compound & symmetry & functional & lowest q = 0 optical phonon frequency ν_opt (minus sign if imaginary) [cm-1] \\
\hline
Ba2AgSbO6 & I4/m & MACE-MPA-0 (machine-learned potential) & 22.64 \\